First-principles data

Within PET-MAD-S 1.6+D3(BJ) (machine-learned potential), trigonal ordered In0.75Ga0.25Te0.25Se0.75 (space group P3m1, No. 156) is found to have a formation enthalpy of -0.61 eV/atom.